Simulation summary

[B1WC] Al4CdSbAs3Se (Pm) (remark: doubtful: it includes the strain energy of another functional's geometry): formation energy referenced to the R3m phases of CdAl4As4Se and CdAl4Sb4Se = 13.63 meV per atom